B3LYP-D4/C-PCM predicts that the aqueous cleavage of the Si-O bond of Si(OH)3-OSi(OH)3 (a cluster model of SiO2) by water (2 further explicit waters, in pure water, associative path) (remark: this method missed its lab check) has a Gibbs free energy at 25 °C of the upper point relative to the lower point (points taken from the ωB97M-V barrier) of 93.0 kJ/mol. B3LYP-D4/C-PCM gives aqueous Si–N cleavage of the Si(OH)₃-NHSi(OH)₃ cluster model of SiN_x with water as the reactant and H₃PO₄ as the promoter (3 additional explicit H₂O, etchant at 1 mol L⁻¹, associative reaction path) (remark: this method missed its lab check; ωB97M-V's Si-N barriers are far below those from measured etch rates) a Gibbs free energy at 25 °C of the upper point relative to the lower point (points taken from the ωB97M-V barrier) of 35.2 kJ/mol.